## ScMnAsO (space group No. 129), point defect Hf_Sc, substitution level 1/8
HSE12s results
remark: doubtful
total magnetization of the cell: 34.97 μ_B

## CoMnO3 (space group R-3), V substituting for Mn, 1 in 8
r2SCAN+rVV10 results
total magnetization of the cell: 2 μ_B
maximum site-projected spin moment: 2.619 μ_B

## In2Al3P5 (space group No. 5), point defect Ge_In, substitution level 1/6
MS0 results
total magnetization of the cell: 0.998 μ_B
maximum site-projected spin moment: 0.138 μ_B

## Mg2SnSiN4 (space group P21), neutral Mg vacancy (site 2 of 2), 32-atom cell
mBEEF results
total magnetization of the cell: 2 μ_B
maximum site-projected spin moment: 0.526 μ_B